Computed values

Calculations on Hg₆Cd₃₀O₃₂(PO₄) (Cm, No. 8) (no spin) with DFT (r2SCAN) yield a formation energy of -1.1 eV/atom.
Calculations on CaZnIn intermetallic (Pnma, No. 62) with r²SCAN+rVV10 yield a formation energy of -0.5 eV/atom.
Calculations on Ca₄Ag₃Sn intermetallic (Pm, No. 6) with DFT (r2SCAN) yield a formation energy of -0.4 eV/atom.
With DFT (r2SCAN), we obtain for Ca₂Au₃ intermetallic (Immm, No. 71) a formation energy of -0.8 eV/atom.
With DFT (r2SCAN), we obtain for KPdSn₃ intermetallic (I4mm, No. 107) a formation energy of -0.3 eV/atom.
With DFT (r2SCAN), we obtain for HfMoN₂ (hafnium molybdenum nitride) (P6₃/mmc, No. 194) a formation energy of -0.9 eV/atom.
With r²SCAN+rVV10, we obtain for HgCdPCl (Pmma, No. 51) a formation energy of -0.6 eV/atom.
Calculations on Y₅SbTe₄ (I4/m, No. 87) with DFT (PBEsol) yield a formation energy of -1.4 eV/atom.
Calculations on V₃MnIr₄ intermetallic (Cmmm, No. 65) with DFT (r2SCAN) yield a formation energy of -0.5 eV/atom.
With DFT (r2SCAN), we obtain for Sr6SnO8 (Fm-3m) a formation energy of -2.8 eV/atom.
Calculations on SrAu₂GeSe₄ (C222₁, No. 20) with r²SCAN+rVV10 yield a formation energy of -0.7 eV/atom.
With DFT (r2SCAN), we obtain for Ti16N (P-3m1) (no spin) a formation energy of -0.2 eV/atom.
Calculations on LiCu6Au12 (R-3) with DFT (r2SCAN) yield a formation energy of -0.1 eV/atom.
Calculations on Y₃AgN (yttrium silver nitride) (Imma, No. 74) with DFT (r2SCAN) yield a formation energy of -0.9 eV/atom.
With r²SCAN+rVV10, we obtain for Ga₂SnI₈ (gallium tin iodide) (C2/m, No. 12) (no spin) a formation energy of -0.5 eV/atom.
Calculations on Mo₂GaC MAX phase (P6₃/mmc, No. 194) with revTPSS yield a formation energy of -0.2 eV/atom.
With DFT (r2SCAN), we obtain for chalcopyrite-type LiPN₂ a formation energy of -1.0 eV/atom.
With rev-vdW-DF2, we obtain for MoS₅ (molybdenum sulfide) (Cmcm, No. 63) a formation energy of -0.2 eV/atom.
Calculations on Sc₃InO₆ (scandium indium oxide) (R-3, No. 148) with r²SCAN+rVV10 yield a formation energy of -3.4 eV/atom.
Calculations on CaAg₂Se₂ (calcium silver selenide) (P-3m1, No. 164) with r²SCAN+rVV10 yield a formation energy of -1.0 eV/atom.
Calculations on Sc5ZrCu4 (P4mm) with DFT (r2SCAN) yield a formation energy of -0.2 eV/atom.
With DFT (r2SCAN), we obtain for Ce₄Pd₃Sb₈ (cerium palladium antimonide) (P-4m2, No. 115) a formation energy of -0.9 eV/atom.
Calculations on Tm₇Ta₈VC₁₆ (thulium tantalum vanadium carbide) (P-1, No. 2) with DFT (r2SCAN) yield a formation energy of -0.7 eV/atom.
With DFT (r2SCAN), we obtain for HfPdGa intermetallic (P-62m, No. 189) a formation energy of -0.8 eV/atom.
With DFT (r2SCAN), we obtain for Ba₂CaMoO₆ (barium calcium molybdenum oxide) (Fm-3m, No. 225) (no spin) a formation energy of -2.9 eV/atom.
With DFT (r2SCAN), we obtain for Al₄₈Ge₁₁SiO₉₆ (C2/m, No. 12) a formation energy of -3.0 eV/atom.
With r²SCAN+U, we obtain for Ca₈La₈Co₇MnNb₈O₄₈ (P1, No. 1) a formation energy of -3.1 eV/atom.
With DFT (r2SCAN), we obtain for KLiSmTaO₅ (P4/nmm, No. 129) a formation energy of -3.0 eV/atom.
With HSEsol, we obtain for CdIn16Ge7Te32 (I-4) a formation energy of -0.2 eV/atom.
With r²SCAN+rVV10, we obtain for MgBe₂Se₃ (magnesium beryllium selenide) (Cmc2₁, No. 36) a formation energy of -1.1 eV/atom.
With r²SCAN+rVV10, we obtain for InSn2As (I-42d) a formation energy of 0.0 eV/atom.
With DFT (r2SCAN), we obtain for Pd2Pt8Zn (C2/m) a formation energy of -0.2 eV/atom.